Simulation summary

clean (0001) surface of ruthenium, reacted Mo(C6H6)2 (split into C12H10Mo (on Ru) and 2 × H (on Ru)), coverage 0.99 per nm²; r²SCAN on r²SCAN+rVV10 geometries (remark: other products may be lower); work function after adsorption 3.23 eV